When Vac<sub>Cu</sub> in monoclinic BaCuP<sub>3</sub>Si<sub>2</sub> (space group P2<sub>1</sub>/m, #11) is calculated with HSE06 hybrid DFT, the charge-state transition level (-/0) referenced to the VBM is 0.03 eV and the charge-state transition level (-/0) under the CBM is 1.10 eV.

When Ga<sub>Sn</sub> in 4H-S<sub>2</sub>Sn is calculated with HSE06 hybrid DFT (remark: further charges may be stable), the charge-state transition level (-/+) referenced to the VBM is 0.68 eV and the charge-state transition level (-/+) under the CBM is 1.48 eV.